Formula, Symmetry, Functional, Result
Br2Fe2I6Mn, P-3, HSE06, calculated Eg 1.98 eV
Cu2P2Sr, I4/mmm, r2SCAN, magnitude of CQ(Cu) 1.20 MHz; highest pure quadrupole resonance frequency of copper 0.598 MHz; principal component of the electric field gradient at the phosphorus site 10.1 ×10²¹ V/m²; P-site field-gradient asymmetry parameter 0.00